Computed values

| compound | symmetry | system | lab value | functional | result |
|---|---|---|---|---|---|
| CS2 | R-3c | at 8 GPa | - | HSE06+D3(BJ) | lowest optical-branch frequency at the BZ center (negative for an imaginary mode) 38.32 cm^-1 |
| TiAuGa | F-43m | - | - | GGA-PBEsol | lowest optical-branch frequency at the BZ center (negative for an imaginary mode) 181.9 cm^-1; birefringence n_∥ − n_⊥ relative to the optic axis 0.000 |
| GaAl2ScN4 | No. 25 | - | - | r²SCAN | lowest optical-branch frequency at the BZ center (negative for an imaginary mode) 156.6 cm^-1; average high-frequency dielectric constant 5.175; n_avg (long-wavelength limit, mean over directions) 2.275 |
| ordered SnS0.25Te0.75 | No. 166 | +1% uniaxial strain parallel to [11-20] | - | r²SCAN | lowest optical-branch frequency at the BZ center (negative for an imaginary mode) -74.99 cm^-1 |
| Mg2Sn2P3As | C2 | +2.25% biaxial strain in the (001) plane, other dimensions held | - | HSE | lowest optical-branch frequency at the BZ center (negative for an imaginary mode) 88.64 cm^-1 |
| RhLiS2 | No. 164 | - | - | GGA-PBEsol | lowest optical-branch frequency at the BZ center (negative for an imaginary mode) 187.2 cm^-1 |
| NiCuAl2 | I-4m2 | - | - | MACE-MPA-0 (machine-learned potential) | lowest optical-branch frequency at the BZ center (negative for an imaginary mode) 154.3 cm^-1 |
| V6Mo3ZnSn2 | Immm | on the lattice of V6Mo3Al2Zn | - | r²SCAN | lowest optical-branch frequency at the BZ center (negative for an imaginary mode) -64.01 cm^-1 |
| fluorite-type CrO2 | No. 225 | - | - | DFT-LDA | lowest optical-branch frequency at the BZ center (negative for an imaginary mode) 401.3 cm^-1 |
| CO2 | No. 5 | -1% equibiaxial strain in (001) | unstrained CO2 (cubic): refractive index 1.4 (at 589 nm, solid CO2) | GGA-PBEsol | lowest optical-branch frequency at the BZ center (negative for an imaginary mode) 148.4 cm^-1; average high-frequency dielectric constant 2.797; n_avg (long-wavelength limit, mean over directions) 1.672 |
| Ga2CaS2Se2 | No. 66 | same cell size and shape as SrGa2S2Se2 | - | HSE | lowest optical-branch frequency at the BZ center (negative for an imaginary mode) 39.49 cm^-1 |
| ordered HgS0.5Te0.5 | No. 115 | +2% equibiaxial strain in (001) | - | r²SCAN | lowest optical-branch frequency at the BZ center (negative for an imaginary mode) 15.93 cm^-1 |
| PtPdW | No. 63 | same cell size and shape as WPdNi | - | r²SCAN | lowest optical-branch frequency at the BZ center (negative for an imaginary mode) 99.56 cm^-1 |
| ScMgNO | No. 123 | P = 5 GPa | - | GGA-PBEsol | lowest optical-branch frequency at the BZ center (negative for an imaginary mode) 255.8 cm^-1; direction-averaged lattice contribution to the thermal conductivity at room temperature 32.45 W/(m·K); in-plane (⊥ c) lattice thermal conductivity at room temperature 33.17 W/(m·K); κ_L along the c axis at room temperature 31.01 W/(m·K); orientation-averaged phonon thermal conductivity at room temperature for isotopically pure material 33.69 W/(m·K) |
| Fe3Cd2Si | No. 166 | (0001) in-plane biaxial strain of +2.4%, no out-of-plane cell relaxation | - | SevenNet-0 (machine-learned potential) | lowest optical-branch frequency at the BZ center (negative for an imaginary mode) 68.44 cm^-1 |
| GaIn4As3Sb2 | R3m | - | - | PET-MAD-S 1.6 (machine-learned potential) | lowest optical-branch frequency at the BZ center (negative for an imaginary mode) 29.33 cm^-1 |
| NiLaGe3 | No. 107 | - | - | r²SCAN | lowest optical-branch frequency at the BZ center (negative for an imaginary mode) 102.2 cm^-1 |
| GaIn2P3 | No. 156 | - | - | GFN1-xTB (tight binding) | lowest optical-branch frequency at the BZ center (negative for an imaginary mode) 33.54 cm^-1 |
| In3NAs2 | No. 156 | - | - | PET-MAD-S 1.6 (machine-learned potential) | lowest optical-branch frequency at the BZ center (negative for an imaginary mode) 36.59 cm^-1 |
| MgGeP2 | I-42d | +2% biaxial strain in the (100) plane | - | SevenNet-0 (machine-learned potential) | lowest optical-branch frequency at the BZ center (negative for an imaginary mode) 102.3 cm^-1 |
| CoGe2Al6 | P-62m | - | - | SevenNet-0 (machine-learned potential) | lowest optical-branch frequency at the BZ center (negative for an imaginary mode) -49.61 cm^-1 |
| wurtzite MgTe | P63mc | at 3 GPa | - | GGA-PBEsol | lowest optical-branch frequency at the BZ center (negative for an imaginary mode) 27.71 cm^-1; direction-averaged lattice contribution to the thermal conductivity at room temperature 3.144 W/(m·K); in-plane (⊥ c) lattice thermal conductivity at room temperature 2.908 W/(m·K); κ_L along the c axis at room temperature 3.616 W/(m·K); orientation-averaged phonon thermal conductivity at room temperature for isotopically pure material 3.197 W/(m·K) |
| Mo2Ta2S7Se | No. 156 | - | - | rVV10 | lowest optical-branch frequency at the BZ center (negative for an imaginary mode) 14.40 cm^-1 |
| In2Al3As3Bi2 | No. 44 | - | - | r²SCAN | lowest optical-branch frequency at the BZ center (negative for an imaginary mode) 24.87 cm^-1 |